Crystal	Symmetry	Case	Theory	Lattice thermal conductivity in its best direction at 500 K by the Boltzmann equation in r2SCAN [W/(m K)]	Mean lattice thermal conductivity with one isotope of each element at 500 K by the Boltzmann equation in r2SCAN [W/(m K)]	Share of the heat-carrying phonons' scattering that is by four-phonon collisions at 500 K by the Boltzmann equation in r2SCAN [%]	Free path beyond which half of the heat is carried at 500 K by the Boltzmann equation in r2SCAN [nm]	Lattice thermal conductivity along a at 500 K by the Boltzmann equation in r2SCAN [W/(m K)]	Lattice thermal conductivity along b at 500 K by the Boltzmann equation in r2SCAN [W/(m K)]
TaSn2Pb4AsO13	P21	temperature: 500	DFT-r2SCAN	1.12	1.09	21.4	1.0	1.08	1.12